Simulation summary

When CoPdPtNi2 (space group Pm) (1 + 1 superlattice) is calculated with DFT-r2SCAN, the net magnetic moment μ is 0.81 μB/atom.
We ran PBE+D2 on a sheet of MoSe2 and found that its computed bandgap is 1.45 eV.
We ran DFT-r2SCAN on HfZrCN (space group P3m1) and found that its volume per atom is 12.3 A^3/atom.
We ran HSE06@PBE on Sr2Ca2As2O (space group I4/mmm) (1 + 1 superlattice) and found that its computed bandgap is 2.13 eV.
When a two-dimensional crystal of lead selenide (PbSe) is calculated with DFT-r2SCAN, the computed bandgap is 2.45 eV.
We ran DFT-PBEsol on ordered Sn0.25Ge0.75Te0.5Se0.5 (space group R3m) (2/2 superlattice) and found that its volume per atom is 25.2 A^3/atom.
We ran DFT-PBE on ordered Mo0.5W0.5N (space group P-3m1) (3/3 superlattice) and found that its D_calc is 12.61 g/cm3, its average nearest-neighbor distance is 2.175 Å, its length of lattice vector a is 2.856 Å, its c-axis lattice parameter is 17.22 Å, its mean Mo–neighbor distance (6 nearest neighbors) is 2.185 Å and its mean W–neighbor distance (6 nearest neighbors) is 2.186 Å.
We ran DFT-PBEsol on ordered LiAg2Sn0.5Ge0.5 (space group P4/mmm) (1/1 superlattice) and found that its formation energy is -0.22 eV per atom.